First-principles data

[Hf(O₂)(OH)₃(H₂O)₂]- (solvent: water) (pentagonal bipyramidal, singlet, ligand bound by 2 O; ligand, in any protonation state: peroxide) was studied in B3LYP-D4/C-PCM with 12 explicit outer waters, where its avg. d(Hf–O_ligand) equals 2.096 Å, its average Hf–OH bond length equals 2.100 Å, its mean Hf–O(aqua) distance equals 2.329 Å, its number of H-bonds donated by the solute to the outer waters equals 6 and its number of H-bonds accepted by the solute from the outer waters equals 8.